Computed values

LaNbO4 (Cmc21) by r2SCAN → D_calc 5.991 g cm⁻³, mean NN distance 2.016 Å, lattice parameter a 3.945 Å, b lattice parameter 14.64 Å, c 5.678 Å, mean Nb–neighbor distance (6 nearest neighbors) 1.995 Å; vs expt.: LaNbO4 (monoclinic, C2/c): density 5.906 g/cm³ (powder, X-ray density, XRD unit cell)
Ta2CoAgCu4 (Pmm2), 1 + 1 superlattice by r2SCAN → D_calc 12.02 g cm⁻³, mean NN distance 2.567 Å, lattice parameter a 4.324 Å, b lattice parameter 5.489 Å, c 4.558 Å, mean Co–neighbor distance (12 nearest neighbors) 2.643 Å
LaYZn2As2O2 (P21/m), 2 + 2 superlattice by r2SCAN → D_calc 6.172 g cm⁻³, mean NN distance 2.400 Å, lattice parameter a 8.032 Å, b lattice parameter 4.019 Å, c 9.007 Å, conventional-cell β 90.19 °
NbPt3 (I4/mmm) by r2SCAN → D_calc 18.00 g cm⁻³, mean NN distance 2.788 Å, lattice parameter a 3.943 Å, c 8.046 Å, mean Pt–neighbor distance (12 nearest neighbors) 2.807 Å
Rh2AlIn (Fm-3m), 1 + 1 superlattice by r2SCAN → D_calc 9.641 g cm⁻³, mean NN distance 2.689 Å, lattice parameter a 6.210 Å, mean In–neighbor distance (8 nearest neighbors) 2.689 Å, mean Al–neighbor distance (8 nearest neighbors) 2.689 Å
Ca2Pt2Cd (Immm) by r2SCAN → D_calc 8.646 g cm⁻³, mean NN distance 2.818 Å, lattice parameter a 4.451 Å, b lattice parameter 5.896 Å, c 8.530 Å, mean Cd–neighbor distance (4 nearest neighbors) 2.755 Å
Sc2BiSb (P3m1), 4 + 4 superlattice by r2SCAN → D_calc 6.557 g cm⁻³, mean NN distance 2.973 Å, lattice parameter a 4.214 Å, c 27.71 Å, mean Sb–neighbor distance (6 nearest neighbors) 2.966 Å, mean Bi–neighbor distance (6 nearest neighbors) 3.007 Å
ZrIr2Sn (Cmcm) by r2SCAN → D_calc 13.68 g cm⁻³, mean NN distance 2.757 Å, lattice parameter a 3.187 Å, b lattice parameter 12.51 Å, c 7.240 Å, mean Sn–neighbor distance (9 nearest neighbors) 2.902 Å
ScBi (P63/mmc) by r2SCAN → D_calc 7.680 g cm⁻³, mean NN distance 3.007 Å, lattice parameter a 4.259 Å, c 13.98 Å, mean Bi–neighbor distance (6 nearest neighbors) 3.017 Å
NaSrZnBi (F-43m) by HSE06 → D_calc 5.319 g cm⁻³, mean NN distance 3.392 Å, lattice parameter a 7.834 Å, mean Zn–neighbor distance (8 nearest neighbors) 3.392 Å
MnVRh2 (P4/mmm), 2 + 2 superlattice by PBEsol (remark: not the ground state) → D_calc 10.14 g cm⁻³, mean NN distance 2.600 Å, lattice parameter a 2.655 Å, c 14.48 Å, mean V–neighbor distance (12 nearest neighbors) 2.638 Å, mean Mn–neighbor distance (12 nearest neighbors) 2.609 Å
wurtzite MgS (P63mc) by HSE06 → D_calc 2.067 g cm⁻³, mean NN distance 2.449 Å, lattice parameter a 4.028 Å, c 6.447 Å, mean S–neighbor distance (4 nearest neighbors) 2.451 Å; vs expt.: MgS (Fm-3m): density 2.66 g/cm³ (calculated from X-ray cell)
SnPbTe2 (P4/nmm), 2 + 2 superlattice by HSE06 → D_calc 7.221 g cm⁻³, mean NN distance 3.182 Å, lattice parameter a 4.551 Å, c 12.91 Å, mean Pb–neighbor distance (6 nearest neighbors) 3.236 Å, mean Sn–neighbor distance (6 nearest neighbors) 3.206 Å
LaCo2BC (I4mm) by PBEsol → D_calc 7.556 g cm⁻³, mean NN distance 2.135 Å, lattice parameter a 3.430 Å, c 10.45 Å, mean La–neighbor distance (22 nearest neighbors) 3.156 Å
Y4AgAuMg2 (P4/nmm), 2 + 2 superlattice by r2SCAN → D_calc 5.856 g cm⁻³, mean NN distance 3.187 Å, lattice parameter a 5.232 Å, c 14.69 Å, mean Au–neighbor distance (8 nearest neighbors) 3.183 Å, mean Ag–neighbor distance (8 nearest neighbors) 3.210 Å
AgAuF4 (Pmmm), 1 + 1 superlattice by r²SCAN+D3(BJ) → D_calc 7.181 g cm⁻³, mean NN distance 2.115 Å, lattice parameter a 3.426 Å, mean Au–neighbor distance (4 nearest neighbors) 2.110 Å, mean Ag–neighbor distance (4 nearest neighbors) 2.121 Å